Crystal, Space group, Method, Remark, Highest phonon wavenumber at q = 0 (without LO–TO splitting) [1/cm]
tetragonal BaAg2BiAs, "P4/nmm, no. 129", DFT (PBEsol), without LO-TO splitting, 204
orthorhombic Ag2HgGeSe2Te2, "Fmm2, no. 42", PET-OMAD-S (machine-learned potential), without LO-TO splitting, 235
monoclinic ScHf3Te8, "C2/m, no. 12", rVV10, without LO-TO splitting, 211
tetragonal Mo4Cr3, "I4/mmm, no. 139", DFT (PBEsol), without LO-TO splitting, 291